With DFT-r2SCAN, we obtain for NaEuAsS4 in Ama2, #40 (remark: without LO-TO splitting) a top zone-centre optical mode of 410 cm-1. With DFT-r2SCAN, we obtain for intermetallic Ca6Cu2Sn7 in C2/m, #12 (remark: without LO-TO splitting) a top zone-centre optical mode of 196 cm-1. Calculations on the thallium titanium fluoride Tl3TiF6 in Immm, #71 with r2SCAN+U (remark: has imaginary modes; without LO-TO splitting) yield a top zone-centre optical mode of 516 cm-1. Calculations on Zn3O(SO4)2 in Cmcm, #63 with DFT-r2SCAN (remark: has imaginary modes; without LO-TO splitting) yield a top zone-centre optical mode of 1204 cm-1. With DFT-r2SCAN, we obtain for Ba3Er2Cu2PtO10 in C2/m (remark: without LO-TO splitting) a top zone-centre optical mode of 638 cm-1. Calculations on Nb2PtSe2S4 in C2/m, #12 with r2SCAN+rVV10 (remark: without LO-TO splitting) yield a top zone-centre optical mode of 392 cm-1. With r2SCAN+rVV10, we obtain for the calcium magnesium bismuth antimonide Ca2MgBiSb in Cmc2_1, #36 (remark: without LO-TO splitting) a top zone-centre optical mode of 263 cm-1. With r2SCAN+U, we obtain for the calcium titanium vanadium oxide Ca2TiVO6 in P2_1/c, #14 (remark: has imaginary modes; without LO-TO splitting) a top zone-centre optical mode of 806 cm-1. With DFT-r2SCAN, we obtain for Cs3AlGe2O7 in C2/c, #15 (remark: without LO-TO splitting) a top zone-centre optical mode of 879 cm-1. Calculations on SrSnSi3O9 in P-6c2, #188 with DFT-r2SCAN (remark: without LO-TO splitting) yield a top zone-centre optical mode of 1120 cm-1. Calculations on LiIO4 in P21/c with DFT-r2SCAN (remark: without LO-TO splitting) yield a top zone-centre optical mode of 896 cm-1. With DFT-r2SCAN, we obtain for K2NiFe(CN)6 in Fm-3m (remark: has imaginary modes; without LO-TO splitting) a top zone-centre optical mode of 2207 cm-1.